{"compound": "ZrOF₂·2H₂O", "space_group": "Pnnm", "method": "r2SCAN+rVV10", "magnetization M [μ_B/atom]": 0.00}
{"compound": "InPb intermetallic", "space_group": "I4₁/amd", "method": "r2SCAN", "magnetization M [μ_B/atom]": 0.00}
{"compound": "pirquitasite (silver zinc tin sulfide)", "space_group": "I-4", "method": "r2SCAN", "magnetization M [μ_B/atom]": 0.00}
{"compound": "Hg₂ICl", "space_group": "I4mm", "method": "HSE06+D3", "magnetization M [μ_B/atom]": 0.00}
{"compound": "full-Heusler LiIrGa₂", "method": "r2SCAN", "magnetization M [μ_B/atom]": 0.00}
{"compound": "zirconium pentatelluride", "space_group": "Cmcm", "method": "r2SCAN+D4", "magnetization M [μ_B/atom]": 0.00}
{"compound": "Hg₂Ge₂O₅", "space_group": "C2", "method": "r2SCAN", "magnetization M [μ_B/atom]": 0.00}
{"compound": "Ba₆Bi₅Sb₄ (barium bismuth antimonide)", "space_group": "Immm", "method": "r2SCAN+rVV10", "magnetization M [μ_B/atom]": 0.00}